Computed values

[DFT-PBEsol] Re_3/β-Mo2N(001) (bare surface) (remark: the same calculation in r2SCAN+rVV10 missed its lab check; reactions weren't searched for, so a lower one may exist): relative energy of the surface-bond-cleaving geometry versus the lowest-lying intact geometry = -1.72 eV